Computed values

## monoclinic C3H3BrN2Se3 (P2_1/m)
LC-ωPBE results
theoretical minimum direct energy gap: 6.980 eV

## CCl3F (Pnma)
PBEsol0 results
theoretical minimum direct energy gap: 7.277 eV

## trigonal Pb3S2Te (P-3m1)
evGW0@r2SCAN results
theoretical minimum direct energy gap: 0.840 eV

## AgHF2 (P63/mmc), +2.4% biaxial strain in the (0001) plane, other dimensions held
hybrid DFT (HSE06) results
theoretical minimum direct energy gap: 3.812 eV
hole eff. mass (directional harmonic avg.): 5.044 m0
elastic strain energy: 3.619 meV/atom
avg. in-plane stress (+ = tension): 1.552 GPa